Within r2SCAN+D4, a neutral N interstitial defect in As (P-3m1, no. 164) (36-atom supercell, elemental reference states) is found to have a formation enthalpy of 2.10 eV.
Within PET-OMat-S (machine-learned potential), a neutral H interstitial defect in Hf6N5 (C2/m, no. 12) (33-atom simulation cell, N-rich chemical potentials) is found to have a formation enthalpy of -0.16 eV.
Neutral interstitial Ti in TiNbAlN (P-6m2, no. 187) (32-atom supercell, elemental reference states) was studied in r2SCAN+SOC (remark: doubtful: it includes the strain energy of another functional's geometry), where its formation enthalpy equals 3.85 eV.
Within r²SCAN, a neutral S vacancy in La5Pb3S (P63/mcm, no. 193) (36-atom supercell, elemental reference states) is found to have a formation enthalpy of 4.95 eV.
A neutral Sn vacancy (site 2 of 2) in SnGe5 (Cm, no. 8) (36-atom simulation cell, Ge-rich chemical potentials) was studied in r²SCAN, where its formation enthalpy equals 2.54 eV.
Within PET-OMat-S (machine-learned potential), a neutral Y-on-Pt antisite defect (next to 4 Mg and 8 Pt) in MgYPt6 (P4/mmm, no. 123) (32-atom supercell, elemental reference states) is found to have a formation enthalpy of -1.34 eV.
A neutral Be-on-As antisite (8-fold site) in RbBe4As3 (P4/mmm) (64-atom cell, from the pure elements) was studied in SevenNet-l3i5 (machine-learned potential), where its formation enthalpy equals 1.26 eV.
Within MACE-MPA-0 (machine-learned potential), a neutral Y-on-Co antisite defect in YTaCo4B4 (P4/mmm, no. 123) (40-atom supercell, elemental reference states) is found to have a formation enthalpy of 4.92 eV.
Within SOGGA, a neutral In vacancy in Mg2InN (R-3m, no. 166) (28-atom supercell, elemental reference states) (remark: doubtful: it includes the strain energy of another functional's geometry) is found to have a formation enthalpy of 0.91 eV.
Within PBEsol, a neutral Nb vacancy (next to 1 Ge and 13 Nb) in Nb8Ge (Fmmm) (36-atom cell, Ge-rich) is found to have a formation enthalpy of 2.80 eV.
Within HSE06+D3(BJ), a neutral S vacancy (site 2 of 4) in Ta2WVS8 (Imm2, no. 44) (24-atom supercell, elemental reference states) (remark: doubtful: it includes the strain energy of another functional's geometry) is found to have a formation enthalpy of 3.71 eV.
Within SevenNet-l3i5 (machine-learned potential), a neutral Lu-on-Pb antisite defect in LuPb2SbO6 (C2/m, no. 12) (30-atom supercell, elemental reference states) is found to have a formation enthalpy of -4.32 eV.